Simulation summary

4H-SiC (space group P63mc), O on C's site next to interstitial H, on the quasi-cubic site of C, net spin 1 μB at charge 0 and 0 μB at charge -1, in a metastable form at charge 0 by r2SCAN (remark: one charge would lose its carrier to a band; from an extrapolated curve; such values missed their lab check) => relaxation energy (charge -1, from the geometry of charge 0) 1.06 eV
alpha-Al₂O₃, V_O–Ga_Al center, net spin 1 μB at charge +1 and 0 μB at charge 0 by HSE06 (remark: one charge is never the lowest (negative U); such values missed their lab check) => relaxation energy (charge +1, from the geometry of charge 0) 1.78 eV, Huang Rhys factor (charge +1, from the geometry of charge 0) 51, effective phonon energy (charge +1, along the +1/0 configuration coordinate) 29 meV, relaxation energy (charge 0, from the geometry of charge +1) 1.84 eV, Huang Rhys factor (charge 0, from the geometry of charge +1) 54, effective phonon energy (charge 0, along the +1/0 configuration coordinate) 29 meV
α-quartz SiO2 (space group P3221), S on O's site next to Zr on Si's site, net spin 1 μB at charge -1 and 0 μB at charge -2 by r2SCAN (remark: it has rearranged away from the named sites; such values missed their lab check) => relaxation energy (charge -1, from the geometry of charge -2) 2.08 eV
InGaZnO₄ (space group P2/m), Sn_In–N_O center, with its cations ordered, on the In site with 6 O neighbours at a mean 2.19 Å and the O site with 1 Ga + 3 In neighbours at a mean 2.15 Å, net spin 1 μB at charge +3 and 2 μB at charge +2, in a metastable form at charge +2 by HSE06 (remark: it has rearranged away from the named sites; one charge is never the lowest (negative U); the pair isn't bound at some charges; such values missed their lab check) => relaxation energy (charge +3, from the geometry of charge +2) 1.35 eV